Simulation summary

Q: What does r²SCAN with HSE06's shift give for amorphous Al64Zr19Hf17 oxide (remark: a learned potential made the glass)?
A: The calculated E_g (Tauc) is 5.64 eV and the n (λ = 633 nm) is 1.881.

Task: estimate the r²SCAN with HSE06's shift result for melt-quenched amorphous Ga13Ge23Sb23Se41 (at.%) (remark: a learned potential made the glass; this method failed a lab check: Tauc gap, between like materials).
Answer: calculated E_g (Tauc) 0.748 eV

Q: What does r²SCAN with HSE06's shift give for melt-quenched amorphous SiO2–Li2O–Na2O (83 mol% SiO2, 9.9 mol% Li2O, 7 mol% Na2O) (remark: a learned potential made the glass)?
A: The calculated E_g (Tauc) is 6.63 eV and the n (λ = 633 nm) is 1.495.

Q: What does r²SCAN with HSE06's shift give for melt-quenched amorphous Hf0.63Al0.37O0.78N0.69 (remark: a learned potential made the glass)?
A: The calculated E_g (Tauc) is 3.57 eV and the n (λ = 633 nm) is 2.271.

Q: What does r²SCAN with HSE06's shift give for amorphous Ge92Si8 oxide (remark: a learned potential made the glass)?
A: The calculated E_g (Tauc) is 4.94 eV and the n (λ = 633 nm) is 1.602.

Q: What does r²SCAN with HSE06's shift give for melt-quenched amorphous Hf0.79Al0.12Zr0.09O1.39N0.37 (remark: a learned potential made the glass)?
A: The calculated E_g (Tauc) is 3.80 eV and the n (λ = 633 nm) is 2.245.

Task: estimate the r²SCAN with HSE06's shift result for melt-quenched amorphous Ge26As17Te39Se18 (at.%) (remark: a learned potential made the glass; this method failed a lab check: Tauc gap, between like materials).
Answer: calculated E_g (Tauc) 0.742 eV

Q: What does r²SCAN with HSE06's shift give for melt-quenched amorphous Ge10Si22Sb10Te58 (at.%) (remark: a learned potential made the glass; this method failed a lab check: Tauc gap, between like materials)?
A: The calculated E_g (Tauc) is 0.932 eV.

Task: estimate the r²SCAN with HSE06's shift result for amorphous Ti56Nb44 oxide (remark: a learned potential made the glass).
Answer: calculated E_g (Tauc) 4.11 eV and n (λ = 633 nm) 2.304

Task: estimate the r²SCAN with HSE06's shift result for melt-quenched amorphous In2O3–WO3–Ga2O3 (65.8 mol% In2O3, 29.1 mol% WO3, 5.1 mol% Ga2O3) (remark: a learned potential made the glass).
Answer: calculated E_g (Tauc) 3.11 eV and n (λ = 633 nm) 2.108

Q: What does r²SCAN with HSE06's shift give for melt-quenched amorphous SiO2–Al2O3–MgO (72.1 mol% SiO2, 16.3 mol% Al2O3, 11.6 mol% MgO) (remark: a learned potential made the glass)?
A: The calculated E_g (Tauc) is 6.38 eV and the n (λ = 633 nm) is 1.549.

Q: What does r²SCAN with HSE06's shift give for melt-quenched amorphous SiO2–MgO–P2O5 (71.4 mol% SiO2, 20.5 mol% MgO, 8.1 mol% P2O5) (remark: a learned potential made the glass)?
A: The calculated E_g (Tauc) is 7.11 eV and the n (λ = 633 nm) is 1.493.

Q: What does r²SCAN with HSE06's shift give for melt-quenched amorphous Ta2O5–TiO2–SiO2 (53.8 mol% Ta2O5, 35.4 mol% TiO2, 10.8 mol% SiO2) (remark: a learned potential made the glass)?
A: The calculated E_g (Tauc) is 4.38 eV and the n (λ = 633 nm) is 2.131.

Task: estimate the r²SCAN with HSE06's shift result for amorphous Nb77Al23 oxide (remark: a learned potential made the glass).
Answer: calculated E_g (Tauc) 4.27 eV and n (λ = 633 nm) 2.033

Task: estimate the r²SCAN with HSE06's shift result for melt-quenched amorphous In2O3–SiO2–Al2O3–SnO2 (29.4 mol% In2O3, 39.2 mol% SiO2, 10.5 mol% Al2O3, 21 mol% SnO2) (remark: a learned potential made the glass).
Answer: calculated E_g (Tauc) 3.26 eV and n (λ = 633 nm) 1.860

Task: estimate the r²SCAN with HSE06's shift result for melt-quenched amorphous Si0.77Zr0.18B0.05O1.29N0.45 (remark: a learned potential made the glass).
Answer: calculated E_g (Tauc) 4.33 eV and n (λ = 633 nm) 1.747